* Cu4In9La11 (space group Cmmm): r2SCAN+rVV10 ΔH_f -0.53 eV/atom